Calculated properties

[PBEsol] B2CrTa2 (P4/mbm, tetragonal), at the r2SCAN equilibrium geometry: (ρ₀λ)_a, constant mean free path = 33.4 ×10⁻¹⁶ Ω m², (ρ₀λ)_c, constant mean free path = 18.8 ×10⁻¹⁶ Ω m², ratio λ/⟨σ⟩ of mean free path to direction-averaged conductivity (constant λ) = 26.5 ×10⁻¹⁶ Ω m²
[r2SCAN] SrZn11 (I41/amd, tetragonal), at the r2SCAN equilibrium geometry: (ρ₀λ)_a, constant mean free path = 22.9 ×10⁻¹⁶ Ω m², (ρ₀λ)_c, constant mean free path = 27.0 ×10⁻¹⁶ Ω m², ratio λ/⟨σ⟩ of mean free path to direction-averaged conductivity (constant λ) = 24.1 ×10⁻¹⁶ Ω m²
[LAK] AgPPt5 (P4/mmm, tetragonal), at the r2SCAN equilibrium geometry (remark: the lattice has imaginary phonons at 295 K in one or more functionals): (ρ₀λ)_a, constant mean free path = 9.37 ×10⁻¹⁶ Ω m², (ρ₀λ)_c, constant mean free path = 8.97 ×10⁻¹⁶ Ω m², ratio λ/⟨σ⟩ of mean free path to direction-averaged conductivity (constant λ) = 9.23 ×10⁻¹⁶ Ω m²
[RPBE] D022 Al3Nb (I4/mmm), D022 structure (remark: not checked against measurements): (ρ₀λ)_a, constant mean free path = 83.9 ×10⁻¹⁶ Ω m², (ρ₀λ)_c, constant mean free path = 57.5 ×10⁻¹⁶ Ω m², direction-averaged ρ₀λ product (constant mean free path approximation) = 72.8 ×10⁻¹⁶ Ω m²
[r²SCAN with spin–orbit coupling] Be17Nb2 (R-3m, rhombohedral), at the r2SCAN equilibrium geometry: (ρ₀λ)_a, constant mean free path = 15.8 ×10⁻¹⁶ Ω m², (ρ₀λ)_c, constant mean free path = 14.1 ×10⁻¹⁶ Ω m², ratio λ/⟨σ⟩ of mean free path to direction-averaged conductivity (constant λ) = 15.2 ×10⁻¹⁶ Ω m²
[r2SCAN] GaHfPt (P-62c, hexagonal), at the r2SCAN equilibrium geometry: (ρ₀λ)_a, constant mean free path = 84.6 ×10⁻¹⁶ Ω m², (ρ₀λ)_c, constant mean free path = 19.1 ×10⁻¹⁶ Ω m², ratio λ/⟨σ⟩ of mean free path to direction-averaged conductivity (constant λ) = 39.5 ×10⁻¹⁶ Ω m²
[HSE06] NaTl-type LiZn (Fd-3m) (remark: not checked against measurements): ρ₀λ product (constant mean free path approximation) = 8.42 ×10⁻¹⁶ Ω m²
[PBEsol] Bi2Zr (Pnnm, orthorhombic), r²SCAN meta-GGA geometry, axes labelled b, a, c from longest to shortest (remark: without dispersion, so weakly bound layers or chains may lie too far apart): (ρ₀λ)_a, constant mean free path = 132 ×10⁻¹⁶ Ω m², ρλ along the b axis at constant λ = 55.7 ×10⁻¹⁶ Ω m², (ρ₀λ)_c, constant mean free path = 67.7 ×10⁻¹⁶ Ω m², ratio λ/⟨σ⟩ of mean free path to direction-averaged conductivity (constant λ) = 74.4 ×10⁻¹⁶ Ω m²
[r²SCAN with spin–orbit coupling] B2 AgZn (remark: not checked against measurements): ρ₀λ product (constant mean free path approximation) = 8.16 ×10⁻¹⁶ Ω m²
[HSE06] Al4W (Cm, monoclinic), r²SCAN meta-GGA geometry, axes labelled b, a, c from longest to shortest: ratio λ/⟨σ⟩ of mean free path to direction-averaged conductivity (constant λ) = 36.0 ×10⁻¹⁶ Ω m²
[r²SCAN with spin–orbit coupling] BiNi2Y5 (I4/mcm, tetragonal), at the r2SCAN equilibrium geometry: (ρ₀λ)_a, constant mean free path = 32.2 ×10⁻¹⁶ Ω m², (ρ₀λ)_c, constant mean free path = 30.7 ×10⁻¹⁶ Ω m², ratio λ/⟨σ⟩ of mean free path to direction-averaged conductivity (constant λ) = 31.7 ×10⁻¹⁶ Ω m²
[HSE06] Ga7Rb (R-3m, rhombohedral), at the r2SCAN equilibrium geometry: (ρ₀λ)_a, constant mean free path = 36.1 ×10⁻¹⁶ Ω m², (ρ₀λ)_c, constant mean free path = 242 ×10⁻¹⁶ Ω m², ratio λ/⟨σ⟩ of mean free path to direction-averaged conductivity (constant λ) = 50.4 ×10⁻¹⁶ Ω m²
[LAK] AuCd-type MoPt (remark: not checked against measurements): (ρ₀λ)_a, constant mean free path = 9.35 ×10⁻¹⁶ Ω m², ρλ along the b axis at constant λ = 7.74 ×10⁻¹⁶ Ω m², (ρ₀λ)_c, constant mean free path = 22.0 ×10⁻¹⁶ Ω m², direction-averaged ρ₀λ product (constant mean free path approximation) = 10.7 ×10⁻¹⁶ Ω m²
[PBEsol] As2Pt2Sr (P21/c, monoclinic), r²SCAN geometry, b < c < a setting: ratio λ/⟨σ⟩ of mean free path to direction-averaged conductivity (constant λ) = 21.4 ×10⁻¹⁶ Ω m²
[HSE06] YMgAg (P-62m), r2SCAN structure: (ρ₀λ)_a, constant mean free path = 20.7 ×10⁻¹⁶ Ω m², (ρ₀λ)_c, constant mean free path = 8.75 ×10⁻¹⁶ Ω m², ratio λ/⟨σ⟩ of mean free path to direction-averaged conductivity (constant λ) = 14.2 ×10⁻¹⁶ Ω m²
[LAK] CaNi2Si2 (I4/mmm, tetragonal) (remark: not checked against measurements): (ρ₀λ)_a, constant mean free path = 8.74 ×10⁻¹⁶ Ω m², (ρ₀λ)_c, constant mean free path = 11.5 ×10⁻¹⁶ Ω m², direction-averaged ρ₀λ product (constant mean free path approximation) = 9.49 ×10⁻¹⁶ Ω m²
[PBEsol] Al7Au3Lu (R-3c, rhombohedral), at the r2SCAN equilibrium geometry: (ρ₀λ)_a, constant mean free path = 21.8 ×10⁻¹⁶ Ω m², (ρ₀λ)_c, constant mean free path = 47.8 ×10⁻¹⁶ Ω m², ratio λ/⟨σ⟩ of mean free path to direction-averaged conductivity (constant λ) = 26.6 ×10⁻¹⁶ Ω m²
[LAK] Rh2SiY (P63/mmc, hexagonal), at the r2SCAN equilibrium geometry: (ρ₀λ)_a, constant mean free path = 63.8 ×10⁻¹⁶ Ω m², (ρ₀λ)_c, constant mean free path = 11.7 ×10⁻¹⁶ Ω m², ratio λ/⟨σ⟩ of mean free path to direction-averaged conductivity (constant λ) = 25.8 ×10⁻¹⁶ Ω m²
[HSE06] anti-post-perovskite NPV3, crystal structure from r2SCAN, cell edges a, c, b in order of increasing length: (ρ₀λ)_a, constant mean free path = 10.8 ×10⁻¹⁶ Ω m², ρλ along the b axis at constant λ = 20.1 ×10⁻¹⁶ Ω m², (ρ₀λ)_c, constant mean free path = 14.4 ×10⁻¹⁶ Ω m², ratio λ/⟨σ⟩ of mean free path to direction-averaged conductivity (constant λ) = 14.1 ×10⁻¹⁶ Ω m²
[LAK] D019 AlLa3, at the r2SCAN equilibrium geometry: (ρ₀λ)_a, constant mean free path = 13.1 ×10⁻¹⁶ Ω m², (ρ₀λ)_c, constant mean free path = 21.2 ×10⁻¹⁶ Ω m², ratio λ/⟨σ⟩ of mean free path to direction-averaged conductivity (constant λ) = 15.0 ×10⁻¹⁶ Ω m²
[r2SCAN] CInLa3 (Pm-3m, cubic), at the r2SCAN equilibrium geometry: ρ₀λ product (constant mean free path approximation) = 38.0 ×10⁻¹⁶ Ω m²
[PBEsol] Cu4ScSn (F-43m, cubic), at the r2SCAN equilibrium geometry (remark: the lattice has imaginary phonons at 295 K in one or more functionals): ρ₀λ product (constant mean free path approximation) = 11.9 ×10⁻¹⁶ Ω m²
[LAK] Ba5Sn3 (I4/mcm, tetragonal), at the r2SCAN equilibrium geometry (remark: its Fermi surface is small, so slight doping could change this greatly): (ρ₀λ)_a, constant mean free path = 142 ×10⁻¹⁶ Ω m², (ρ₀λ)_c, constant mean free path = 432 ×10⁻¹⁶ Ω m², ratio λ/⟨σ⟩ of mean free path to direction-averaged conductivity (constant λ) = 183 ×10⁻¹⁶ Ω m²
[r2SCAN] Zr5CdPb3 (P63/mcm), r2SCAN structure: (ρ₀λ)_a, constant mean free path = 45.7 ×10⁻¹⁶ Ω m², (ρ₀λ)_c, constant mean free path = 11.7 ×10⁻¹⁶ Ω m², ratio λ/⟨σ⟩ of mean free path to direction-averaged conductivity (constant λ) = 23.2 ×10⁻¹⁶ Ω m²